Computed values

compound & symmetry & case & theory & net magnetization [μB per atom] \\
\hline
LaCoNb$_{2}$O$_{7}$Br & P4/mmm & -0.75% (001) biaxial strain & GGA-PBEsol & 0.25 \\